Computed values

GGA-PBEsol gives monoclinic ZrO2 (P21/c) alloyed with La and W at 6.25% and 3.12% of the metal sites, respectively (stress-free, one quasi-random Zr29La2WO64 cell) an orientationally averaged static dielectric constant, clamped cell of 22.2, a smallest principal value of εr^S (static) of 17.8, an intermediate principal static κ at fixed strain of 23.2 and a largest principal static dielectric constant at fixed strain of 25.6. GGA-PBEsol predicts that monoclinic (P21/c) HfO2 with Sr on 3.12% of the cation sites and compensating vacancies on 1.56% of the O sites (clamped to the polar phase's (111) plane at +3% biaxial strain, in its own lowest orientation, one quasi-random Hf31SrO63 cell) (remark: not checked against measurements) has an orientationally averaged static dielectric constant, clamped cell of 19.5, a static relative permittivity perpendicular to the film plane, strain held fixed, long axis inclined about 55° and twofold axis about 55° to the normal, the normal within the obtuse monoclinic angle of 20.0, an orientationally averaged ε∞ of 5.02, a smallest principal value of εr^S (static) of 15.9, an intermediate principal static κ at fixed strain of 20.5 and a largest principal static dielectric constant at fixed strain of 22.0. GGA-PBEsol gives polar orthorhombic (Pca21) HfO2 with uncompensated vacancies on 3.12% of the O sites ((001) film at -2% biaxial strain, Hf32O62 cell) (remark: not checked against measurements) an orientationally averaged static dielectric constant, clamped cell of 21.2, an out-of-plane static relative permittivity of the film, strain-clamped of 21.7, an orientationally averaged ε∞ of 5.54, a low-frequency dielectric constant along [100], the long axis, at constant strain of 19.0, a static dielectric constant along b at fixed strain of 22.8 and an εc at fixed strain (static, polar axis) of 21.7. r²SCAN gives N-doped tetragonal (P42/nmc) HfO2 with N on 3.12% of anion sites and charge-compensating O vacancies on 1.56% of O sites (clamped to the polar phase's (111) plane at 0% biaxial strain, in its own lowest orientation, Hf32O61N2 cell) (remark: the same calculation in r2SCAN+rVV10 missed its lab check; the tetragonal cell is distorted, and is tetragonal only on average) an orientationally averaged static dielectric constant, clamped cell of 37.9, a strain-clamped static relative permittivity normal to the film, c axis at about 55° to the normal of 34.4, a smallest principal value of εr^S (static) of 19.8, an intermediate principal static κ at fixed strain of 40.7 and a largest principal static dielectric constant at fixed strain of 53.1. GGA-PBEsol gives monoclinic ZrO2 (P21/c) alloyed with Al and Ta at 6.25% and 6.25% of the metal sites, respectively (clamped to the polar phase's (001) plane at 0% biaxial strain, in its own lowest orientation, one quasi-random Zr28Al2Ta2O64 cell) (remark: not checked against measurements) an orientationally averaged static dielectric constant, clamped cell of 21.3, a clamped out-of-plane static dielectric constant with the long axis normal to the film and the 2-fold axis in-plane of 17.5, an orientationally averaged ε∞ of 5.31, a smallest principal value of εr^S (static) of 17.3, an intermediate principal static κ at fixed strain of 23.2 and a largest principal static dielectric constant at fixed strain of 23.3. r²SCAN predicts that monoclinic P21/c HfO2 with 3.12% cation-site Ba doping and 1.56% of O sites vacant for charge compensation (clamped to the polar phase's (111) plane at -1% biaxial strain, in its own lowest orientation, one quasi-random Hf31BaO63 cell) (remark: not checked against measurements) has an orientationally averaged static dielectric constant, clamped cell of 22.1, a static permittivity normal to the film at fixed strain, with its long axis at about 55° to the film's normal, its twofold axis at about 55° to the film's normal and the normal within its acute angle of 20.0, an orientationally averaged ε∞ of 4.51, a smallest principal value of εr^S (static) of 15.7, an intermediate principal static κ at fixed strain of 21.5 and a largest principal static dielectric constant at fixed strain of 29.1. r²SCAN predicts that P21/c-phase ZrO2 with 12.5% of cation sites Gd, 6.25% of cation sites Si and 3.12% of O sites vacant to compensate charge (stress-free, one quasi-random Zr26Gd4Si2O62 cell) has an orientationally averaged static dielectric constant, clamped cell of 19.9, a smallest principal value of εr^S (static) of 17.6, an intermediate principal static κ at fixed strain of 19.6 and a largest principal static dielectric constant at fixed strain of 22.3. GGA-PBEsol gives monoclinic (P21/c) HfO2 with Fe on 12.5% of the cation sites and compensating vacancies on 3.12% of the O sites (stress-free, one quasi-random Hf28Fe4O62 cell) an orientationally averaged static dielectric constant, clamped cell of 19.2, a smallest principal value of εr^S (static) of 16.4, an intermediate principal static κ at fixed strain of 19.5 and a largest principal static dielectric constant at fixed strain of 21.8. r2SCAN+rVV10 gives tetragonal P42/nmc HfO2 co-doped with Y on 12.5% of cation sites and F on 6.25% of anion sites (stress-free, one quasi-random Hf28Y4O60F4 cell) (remark: this method missed its lab check; the tetragonal cell is distorted, and is tetragonal only on average; linear only in small fields) an orientationally averaged static dielectric constant, clamped cell of 34.5, a smallest principal value of εr^S (static) of 20.4, an intermediate principal static κ at fixed strain of 33.5 and a largest principal static dielectric constant at fixed strain of 49.6. GGA-PBEsol predicts that polar orthorhombic (Pca21) Hf0.5Zr0.5O2 ((101) film at +1% biaxial strain, one quasi-random Hf16Zr16O64 cell) (remark: not checked against measurements) has an orientationally averaged static dielectric constant, clamped cell of 25.3, an out-of-plane static relative permittivity of the film, strain-clamped of 23.2, an orientationally averaged ε∞ of 5.33, a low-frequency dielectric constant along [100], the long axis, at constant strain of 21.7, a static dielectric constant along b at fixed strain of 28.6 and an εc at fixed strain (static, polar axis) of 25.5. r²SCAN predicts that the tetragonal polymorph of Hf0.5Zr0.5O2 (P42/nmc) with germanium replacing 6.25% of the host cations (clamped to the polar phase's (001) plane at -1% biaxial strain, in its own lowest orientation, one quasi-random Hf15Zr15Ge2O64 cell) (remark: the same calculation in r2SCAN+rVV10 missed its lab check; the tetragonal cell is distorted, and is tetragonal only on average) has an orientationally averaged static dielectric constant, clamped cell of 37.6, an out-of-plane static permittivity at fixed strain, fourfold axis in plane of 44.2, a smallest principal value of εr^S (static) of 18.3, an intermediate principal static κ at fixed strain of 43.3 and a largest principal static dielectric constant at fixed strain of 51.1. DFT-LDA predicts that ZrO2 (polar orthorhombic Pca2₁) doped with Mg on 3.12% of the cation sublattice and charge-balanced by vacancies on 1.56% of O sites ((001) film at +3% biaxial strain, one quasi-random Zr31MgO63 cell) (remark: not checked against measurements) has an orientationally averaged static dielectric constant, clamped cell of 27.8, an out-of-plane static relative permittivity of the film, strain-clamped of 28.7, an orientationally averaged ε∞ of 5.40, a low-frequency dielectric constant along [100], the long axis, at constant strain of 22.7, a static dielectric constant along b at fixed strain of 31.9 and an εc at fixed strain (static, polar axis) of 28.7.